crystal; symmetry; theory; remark; energy of mixing from Li2ScMnSe4 and Na2ScMnSe4 in the P2/m structure [meV/atom]
monoclinic NaLiScMnSe4; P2/m; PBEsol+SOC; doubtful: it includes the strain energy of another functional's geometry; 22.36